Calculations on a Zn atom (neighbours O at 1.90, 1.91, 1.98 and 2.06 Å; nearest metal Ga at 2.87 Å; 2.47 Å from the defect) at an O vacancy (charge +2; the missing O was bonded to 1 In and 3 Zn; nearest metals Zn at 2.0 Å, Zn at 2.0 Å, In at 2.4 Å, Zn at 2.5 Å and Zn at 2.9 Å) in a-In–Ga–Zn–O with cation ratio In:Ga:Zn = 1:3:6 with r²SCAN (remark: such values missed their lab check; a learned potential made the glass) yield a C_Q (e²qQ/h) of ⁶⁷Zn of 23.8 MHz and an electric field gradient asymmetry parameter of 0.28. Calculations on a Zn atom (neighbours O at 1.92, 1.94 and 2.27 Å; H at 1.58 Å; nearest metal Zn at 2.73 Å; 1.58 Å from the defect) at interstitial H (charge -1; as H on metal; nearest metals Zn at 1.6 Å, Zn at 2.0 Å, Zn at 2.7 Å, Zn at 2.9 Å and Zn at 3.0 Å) in amorphous Ga-Zn oxide (Ga:Zn = 1:2) with r²SCAN (remark: such values missed their lab check; a learned potential made the glass; usually not the lowest form at this charge; includes a lasting rearrangement of the glass) yield a C_Q (e²qQ/h) of ⁶⁷Zn of 35.7 MHz and an electric field gradient asymmetry parameter of 0.81.